The reaction [C2H3O2]* + CoCp(CO)2 → [C2H3O2]Co(C5H5)(CO)* + CO (CoCp(CO)2 = dicarbonyl(cyclopentadienyl)cobalt) at a full inhibitor layer of acetic acid (bound by AcOH + OH* → C2H3O2* + H2O; 3.4 per nm²) on OH-terminated amorphous SiO2 (4.1 OH nm⁻²) (1.45 nm² cell, gas at 10 Pa) was studied in transition-state theory on rev-vdW-DF2//r2SCAN+rVV10 (remark: not checked against measurements; an unconfirmed saddle; one patch of a glass that a learned potential made; the slab has a lower form; with estimated vibrations), where its log10(r_net / s⁻¹) per site at 150 °C, competing reactions neglected equals -17.9, its log10(r_net / s⁻¹) per site at 250 °C, competing reactions neglected equals -14.2 and its log10(r_net / s⁻¹) per site at 350 °C, competing reactions neglected equals -11.9.